Simulation summary

Calculations on SrTiO$_3$ (perovskite, 8 f.u. cell, 1 Zn in place of Ti, 2 La in place of Sr) (zero-stress geometry in P1, lowest-energy atomic arrangement found, axes chosen so that a$_{pc}$ ≤ b$_{pc}$ ≤ c$_{pc}$) with r²SCAN+rVV10 (remark: this method missed its lab check; the cell is polar, so this may be a frozen ferroelectric's response; omits the quantum motion that keeps real SrTiO3 non-polar) yield a relative weight of the soft mode in the phonon part of the permittivity (E ∥ a) of 0.10.

With LDA, we obtain for perovskite CaTiO3 ((110) film at 0% biaxial strain, space group P-1, pseudocubic axes a ≤ b) (remark: the same calculation in r2SCAN+rVV10 missed its lab check; r2SCAN+rVV10 missed a lab check of how strain shifts anatase's soft mode) a relative weight of the soft mode in the phonon part of the permittivity (E ∥ a) of 0.45 and a relative weight of the soft mode in the phonon part of the permittivity (E ∥ b) of 0.75.